r2SCAN gives Mg<sub>7</sub>Zn<sub>2</sub>Al<sub>2</sub> in C2/m a shortest distance between two atoms of 2.711 Å. HSE06 predicts that Rb<sub>2</sub>SrSn<sub>2</sub>Se<sub>4</sub> in C2/m has a shortest distance between two atoms of 2.628 Å. HSE06 gives Ag<sub>2</sub>Al<sub>2</sub>SSe<sub>3</sub> in C2 a shortest distance between two atoms of 2.269 Å. r2SCAN predicts that La<sub>3</sub>Ag<sub>2</sub>Al<sub>4</sub> in C2/m has a shortest distance between two atoms of 2.688 Å. HSE06 gives BaCoTe2O8 in C2/m a shortest distance between two atoms of 1.801 Å. r2SCAN predicts that Hf<sub>2</sub>NiSi<sub>2</sub> in C2/m has a shortest distance between two atoms of 2.255 Å. HSE06 predicts that Ca<sub>5</sub>ZnO<sub>6</sub> in C2/m has a shortest distance between two atoms of 2.269 Å. r2SCAN predicts that TiMo<sub>8</sub> in C2/m has a shortest distance between two atoms of 2.705 Å. r2SCAN predicts that IrPTe in P2<sub>1</sub>/c has a shortest distance between two atoms of 2.360 Å. HSE06 predicts that Cs<sub>3</sub>BAs<sub>2</sub> in C2/c has a shortest distance between two atoms of 1.871 Å. PBEsol gives ThPo2Br2 in C2/m a shortest distance between two atoms of 2.895 Å. r2SCAN predicts that GeSiO<sub>4</sub> in Pc has a shortest distance between two atoms of 1.612 Å. PBEsol gives CsAgTeS<sub>3</sub> in P2<sub>1</sub>/c a shortest distance between two atoms of 2.381 Å. r2SCAN gives In6GaBi2 in C2/m a shortest distance between two atoms of 3.001 Å. r2SCAN predicts that Ba<sub>3</sub>Ga<sub>2</sub>Si<sub>4</sub> in C2/m has a shortest distance between two atoms of 2.381 Å. HSE06 predicts that CsAuSe<sub>3</sub> in C2/c has a shortest distance between two atoms of 2.374 Å. HSE06 predicts that Sn<sub>2</sub>Te<sub>5</sub> in C2/m has a shortest distance between two atoms of 2.813 Å. HSE06 gives InAl<sub>4</sub>As<sub>3</sub>Sb<sub>2</sub> in Cm a shortest distance between two atoms of 2.456 Å. HSE06 predicts that Ba<sub>4</sub>PI<sub>5</sub> in C2/m has a shortest distance between two atoms of 3.218 Å. r2SCAN gives CoSe2 in C2/m a shortest distance between two atoms of 2.332 Å. r2SCAN gives Sr<sub>3</sub>Au<sub>2</sub>In<sub>7</sub> in C2/m a shortest distance between two atoms of 2.833 Å. PBEsol predicts that Au3InSbBi in P21/m has a shortest distance between two atoms of 2.745 Å. r2SCAN predicts that Sc<sub>6</sub>N<sub>5</sub> in C2/m has a shortest distance between two atoms of 2.159 Å. r2SCAN gives Cu<sub>2</sub>HfS<sub>3</sub> in P2<sub>1</sub>/m a shortest distance between two atoms of 2.237 Å. PBEsol predicts that Pt<sub>4</sub>NiCu<sub>5</sub> in C2/m has a shortest distance between two atoms of 2.532 Å. HSE06 predicts that SrZrO<sub>3</sub> in C2/c has a shortest distance between two atoms of 1.943 Å. r2SCAN predicts that CoNiSi<sub>2</sub> in P2<sub>1</sub> has a shortest distance between two atoms of 2.295 Å. HSE06 predicts that SrTcO<sub>3</sub> in C2/m has a shortest distance between two atoms of 1.811 Å. r2SCAN gives GaAlPSb in P2/m a shortest distance between two atoms of 2.343 Å. r2SCAN predicts that Pt<sub>2</sub>Ni<sub>8</sub>Ga in C2/m has a shortest distance between two atoms of 2.459 Å. HSE06 gives MgCd<sub>5</sub>Te<sub>6</sub> in Cm a shortest distance between two atoms of 2.801 Å. r2SCAN gives Pt<sub>2</sub>Ni<sub>3</sub>B<sub>2</sub> in C2/m a shortest distance between two atoms of 2.003 Å.